DFT results

r2SCAN+U gives Ti23RuO48 (space group #8) a shear modulus of 66 GPa and a Young's modulus of 179 GPa.
DFT-HSE06 gives AgMg2GaSe4 (space group #31) a theoretical least direct gap of 2.57 eV and a theoretical band gap with spin-orbit coupling of 2.48 eV.